Calculated properties

We ran r2SCAN meta-GGA on tetragonal CePaAsN2 (No. 107) and found that its calculated direct band gap is 0.47 eV and its calculated SOC-corrected band gap is 0.24 eV.

We ran r2SCAN meta-GGA on monoclinic MnPtCu4 (No. 12) and found that its mean Bader effective charge Q_B of Mn is 0.80 e, its mean Bader effective charge Q_B of Pt is -0.88 e and its mean Bader effective charge Q_B of Cu is 0.02 e.

When AgZnGaAl2 (P21/m) is calculated with r2SCAN meta-GGA, the 4p orbital population per Ga atom (occupied states) is 2.2, the centroid of the occupied Ga 4p PDOS (E_F = 0) is -4.18 eV, the 3p orbital population per Al atom (occupied states) is 2.3 and the centroid of the occupied Al 3p PDOS (E_F = 0) is -4.15 eV.

We ran r2SCAN+U on triclinic Y4Ni3FeO12 (No. 2) and found that its saturation magnetization is 0.43 T and its spin polarisation P(E_F) is 100 %.

We ran HSE06 hybrid DFT on Magnéli phase V4O7 and found that its calculated bandgap energy is 1.56 eV. When it is measured, the band gap is 0.15 eV.

We ran r2SCAN meta-GGA on orthorhombic UFe2B6 (No. 71) and found that its Drude plasma frequency is 2.29 eV, its RMS Fermi velocity is 1.84 ×10⁵ m/s, its electrical resistivity times electron MFP is 20.5 ×10⁻¹⁶ Ω m², its ħω_p,min is 2.10 eV, its largest principal plasma frequency is 2.45 eV and its figure of merit ρλ along the optimal transport axis is 19.9 ×10⁻¹⁶ Ω m².

When trigonal CeUVO6 (No. 163) is calculated with r2SCAN+U, the calculated bandgap energy is 0.11 eV.

When trigonal BaAu2Zn2In (No. 164) is calculated with r2SCAN meta-GGA, the reflectance at 450 nm is 68 %, the reflectance at 550 nm is 63 %, the reflectance at 633 nm is 63 % and the reflectance at 650 nm is 64 %.

When rhombohedral Pt3TeS8 (No. 166) is calculated with r2SCAN+rVV10, the shortest Pt–S bond length is 2.40 angstrom and the shortest Te–S bond length is 2.63 angstrom.

We ran r2SCAN meta-GGA on orthorhombic Pd7Pt2In3 (No. 69) and found that its lightness in the CIE L*a*b* color space is 82, its a* coordinate in CIELAB color space is -1, its b* (CIELAB color) is 4 and its C* is 4.

When cubic Nb6FeIr (No. 200) is calculated with r2SCAN meta-GGA, the mean Bader effective charge Q_B of Nb is 0.52 e, the mean Bader effective charge Q_B of Fe is -0.89 e and the mean Bader effective charge Q_B of Ir is -2.25 e.

We ran r2SCAN meta-GGA on monoclinic Gd5O4(TeO3)2Cl3 (No. 12) and found that its EFG tensor eigenvalue V_zz for Te is -49.0 ×10²¹ V/m² and its η of the EFG at Te is 0.16.

We ran r2SCAN+U on trigonal TlNiInF6 (No. 149) and found that its mean Bader atomic volume of thallium is 32.0 Å³, its mean Bader atomic volume of nickel is 8.9 Å³, its mean Bader atomic volume of indium is 11.5 Å³ and its mean Bader atomic volume of fluorine is 16.0 Å³.

When tetragonal VMnAl (No. 129) is calculated with r2SCAN meta-GGA, the electronic DOS at the Fermi energy is 0.60 per eV per atom.

When orthorhombic CsAgSe (No. 63) is calculated with r2SCAN+rVV10, the 5p orbital population per Cs atom (occupied states) is 6.0, the DOS-weighted average of E − E_VBM over occupied Cs 5p states is -8.35 eV, the 4d orbital population per Ag atom (occupied states) is 9.8, the DOS-weighted average of E − E_VBM over occupied Ag 4d states is -3.77 eV, the 4p orbital population per Se atom (occupied states) is 5.1 and the DOS-weighted average of E − E_VBM over occupied Se 4p states is -1.47 eV.

We ran r2SCAN meta-GGA on tetragonal Zr5Ni2Al (No. 139) and found that its 4d orbital population per Zr atom (occupied states) is 3.2, its centroid of the occupied Zr 4d PDOS (E_F = 0) is -1.82 eV, its 3d orbital population per Ni atom (occupied states) is 8.8, its centroid of the occupied Ni 3d PDOS (E_F = 0) is -2.19 eV, its 3p orbital population per Al atom (occupied states) is 2.4 and its centroid of the occupied Al 3p PDOS (E_F = 0) is -2.19 eV.

When monoclinic HgN3 (No. 14) is calculated with r2SCAN+rVV10 shifted to the HSE06 gap, the n(0) is 2.36, the optical dielectric constant is 5.56, the real refractive index (589 nm) is 2.54, the long-wavelength birefringence is 0.739, the Δn at 589 nm is 0.871 and the constringence is 9.3.

We ran r2SCAN meta-GGA on orthorhombic LaMgNiIn3 (No. 51) and found that its electronic DOS at the Fermi energy is 0.27 per eV per atom.

When orthorhombic Sr5LaZn6 (No. 65) is calculated with r2SCAN meta-GGA, the unscreened intraband plasma energy is 3.48 eV, the lowest bare plasma energy over all polarisations is 2.85 eV, the lowest plasmon excitation energy is 10.09 eV, the negative of the ratio of the real to the imaginary part of the permittivity at 633 nm is 0.55, the absorptance averaged over the solar spectrum in the opaque limit is 33 % and the VLT (10 nm film) is 37 %.

When LiCaNp2O8 (C2/m) is calculated with r2SCAN meta-GGA, the magnetic moment per atom is 0.08 μ_B/atom.

When rhombohedral AgCN (No. 160) is calculated with r2SCAN+rVV10, the energy above hull (E_hull) is 507 meV atom⁻¹, the cohesive energy per atom is 4.73 eV atom⁻¹ and the mass density is 4.43 g cm⁻³. Experimentally, AgCN (R3m) has a density of 3.95 g/cm³ (given as specific gravity).

We ran r2SCAN meta-GGA on SrScSn (P4/nmm) and found that its size of the spin moment per scandium atom with spin-orbit interaction included is 0.51 μ_B and its total spin magnetization with SOC is 1.00 μB per formula unit.

We ran r2SCAN meta-GGA on orthorhombic Pd2GeSb (No. 26) and found that its N(E_F) including spin-orbit coupling is 0.41 per eV per atom.

When CsDySiS4 (P212121) is calculated with r2SCAN+rVV10, the stiffness matrix element C44 is 12.0 GPa, the stiffness matrix element C55 is 7.0 GPa and the stiffness matrix element C66 is 17.2 GPa.

When tetragonal LaAcCuO4 (No. 107) is calculated with r2SCAN meta-GGA, the size of the spin moment per copper atom with spin-orbit interaction included is 0.50 μ_B.

When SrAlF5 (P21/c) is calculated with r2SCAN meta-GGA, the mean Bader atomic volume of strontium is 16.3 Å³, the mean Bader atomic volume of aluminum is 3.0 Å³ and the mean Bader atomic volume of fluorine is 13.8 Å³.

We ran r2SCAN meta-GGA on orthorhombic Nb3Rh2Ir3 (No. 47) and found that its ρλ product along the least favorable axis is 12.8 ×10⁻¹⁶ Ω m².

We ran r2SCAN meta-GGA on Y3Sc2Al3O12 garnet and found that its bulk modulus divided by modulus of rigidity is 1.87, its longitudinal acoustic velocity is 8.12 km/s, its shear wave velocity is 4.54 km/s, its mean sound speed is 5.05 km/s, its T_Debye is 662 K and its minimum lattice thermal conductivity is 1.9 W m-1 K-1.

When tetragonal VMnAs (No. 129) is calculated with r2SCAN meta-GGA, the electronic DOS at the Fermi energy is 0.40 per eV per atom.

We ran r2SCAN meta-GGA on Am2O2(CO3) (Cmcm) and found that its 2p orbital population per O atom (occupied states) is 4.7 and its DOS-weighted average of E − E_VBM over occupied O 2p states is -4.73 eV.

When cubic NaLi3TiS4 (No. 215) is calculated with r2SCAN meta-GGA, the EFG tensor eigenvalue V_zz for S is -0.37 ×10²¹ V/m², the η of the EFG at S is 0.00, the magnitude of the S quadrupole coupling constant is 0.616 MHz and the max. NQR freq. (S) is 0.308 MHz.

When cubic Cu3Ru4O12 (No. 204) is calculated with r2SCAN+U, the EFG tensor eigenvalue V_zz for Cu is -9.16 ×10²¹ V/m², the η of the EFG at Cu is 0.04, the magnitude of the Cu quadrupole coupling constant is 48.7 MHz, the max. NQR freq. (Cu) is 24.4 MHz, the EFG tensor eigenvalue V_zz for Ru is -0.93 ×10²¹ V/m² and the η of the EFG at Ru is 0.00.